Computed values

compound; case; method; remark; transition level above valence band of 4H-SiC (+1/0) [eV]
C in place of Si close to the boundary between the SiO2 film and the 4H-SiC(11-20) substrate; d = 2.1 Å from interface 2 into a-SiO2, local coordination 4 × O; HISS; "one site in one model; the same calculation in HSE06 missed its lab check"; 1.23